First-principles data

According to hybrid DFT (HSE06), GeBi₂Te₄ (R3̄m, no. 166) ((101̄0)-plane biaxial strain: +1%) has a calculated band gap of 1.1 eV. Experiment gives unstrained GeBi2Te4 (R-3m) a band gap of 0.2 eV (0 K).
According to hybrid DFT (HSE06), InAl₂BSb₄ (P4̄m2, no. 115) (in the InGa₂BSb₄ lattice) has a calculated smallest direct gap of 0.450 eV.
According to PET-MAD-S 1.6 (machine-learned potential), Hg₃PdGa₂Al₃ (P6̄2m, no. 189) (remark: without LO-TO splitting) has a highest zone-center phonon of 255 cm-1.
According to PET-MAD-S 1.6 (machine-learned potential), AuZn₅ (Amm2, no. 38) has a bulk modulus of 89 GPa.
At the DFT (PBEsol) level, Cu₂VAlO₄ (P3̄m1, no. 164) shows a magnetic moment of 0.0 μB/atom.
According to DFT (LDA), Co₂PtPd (P4/mmm, no. 123) (under uniaxial strain of -1% in the [001] direction) has a magnetic moment of 1.1 μB/atom.
At the SevenNet-0 (machine-learned potential) level, Cu₂HPSe₄ (P1, no. 1) (remark: without LO-TO splitting) shows a highest zone-center phonon of 1781 cm-1.
According to DFT (PBEsol), CsK₃S₂ (Ibam, no. 72) has an electron effective mass of 0.36 m_e.